A neutral Zn vacancy (V_Zn) (site 3 of 3) in rhombohedral ZnO (zinc monoxide) [R3m] (in the oxygen-rich limit, using a cell of 24 atoms) was studied in optB88-vdW (remark: doubtful: it includes the strain energy of another functional's geometry), where its formation energy equals 2.27 eV. Within DFT-r2SCAN, a neutral H interstitial defect (Hᵢ) in orthorhombic Ni₂CoRb₂S₄ [Fmmm] (36-atom host supercell, chemical potentials taken from the elemental phases) is found to have a formation energy of 0.32 eV. Within DFT-HSE06, a neutral native Al interstitial (Alᵢ) in triclinic Al₁₁FeLa [P1̄] (26-atom host supercell, chemical potentials taken from the elemental phases) (remark: doubtful: it includes the strain energy of another functional's geometry) is found to have a formation energy of 2.45 eV. A neutral O vacancy (V_O) (1-fold site) in monoclinic C₂BiO₃ [C2/m] (36-atom host supercell, chemical potentials taken from the elemental phases) was studied in OFR2 (remark: doubtful: it includes the strain energy of another functional's geometry), where its formation energy equals 3.67 eV. Within DFT-PBEsol, a neutral Zn-on-Sn antisite (site 3 of 3) in Sr2Cu3ZnSn4 [P-4m2] (30-atom cell, from the pure elements) (remark: doubtful) is found to have a formation energy of 0.75 eV. A neutral In vacancy (site 1 of 4) in In4Al2N5As [Cm] (36-atom cell, from the pure elements) was studied in DFT-HSE06 (remark: doubtful: it includes the strain energy of another functional's geometry), where its formation energy equals 3.48 eV. A neutral B interstitial in ZrCoCu2 [I4/mmm] (36-atom cell, from the pure elements) was studied in DFT-HSE06 (remark: doubtful: it includes the strain energy of another functional's geometry), where its formation energy equals 1.07 eV. A neutral Ti-on-Mn antisite in TiMn4Sn [F-43m] (24-atom cell, from the pure elements) was studied in DFT-PBEsol, where its formation energy equals -0.06 eV. A neutral O interstitial defect (Oᵢ) in trigonal Sn₇Nb₁₀ [P3̄1m] (in the tin-rich limit, using a cell of 34 atoms) was studied in DFT-r2SCAN, where its formation energy equals -2.29 eV. A neutral Bi antisite on the Ag site (Bi_Ag) in orthorhombic Bi₂In₂CuAg [F222] (36-atom host supercell, chemical potentials taken from the elemental phases) was studied in DFT-PBEsol, where its formation energy equals 1.03 eV. Within r²SCAN+D3(BJ)-ATM, a neutral As vacancy (next to 4 Nb and 2 Ta) in TaNb7As3P5 [C2] (32-atom cell, from the pure elements) is found to have a formation energy of 4.15 eV. A neutral C interstitial in TiHf5C5N [P2/m] (24-atom cell, from the pure elements) was studied in DFT-HSE06 (remark: doubtful: it includes the strain energy of another functional's geometry), where its formation energy equals 4.27 eV. Within N12, a neutral Se antisite on the Sb site (Se_Sb) (site 2 of 4) in triclinic Bi₂Sb₄Se₄Te₅ [P1] (30-atom host supercell, chemical potentials taken from the elemental phases) (remark: doubtful: it includes the strain energy of another functional's geometry) is found to have a formation energy of 1.12 eV. Within DFT-r2SCAN, a neutral Au antisite on the Sn site (Au_Sn) in trigonal Sn₂AuZr₆ [P31m] (27-atom host supercell, chemical potentials taken from the elemental phases) is found to have a formation energy of 1.00 eV. A neutral Te vacancy (V_Te) (next to 1 Hf and 2 Ti) in a sheet of TiHf₂Se₄Te₂ (27-atom host supercell, chemical potentials taken from the elemental phases) was studied in DFT-r2SCAN, where its formation energy equals 1.78 eV. Within MACE-MPA-0 (machine-learned potential), a neutral Ga antisite on the La site (Ga_La) in rhombohedral Ga₄CoRh₂La [R3̄m] (32-atom host supercell, chemical potentials taken from the elemental phases) is found to have a formation energy of 2.63 eV.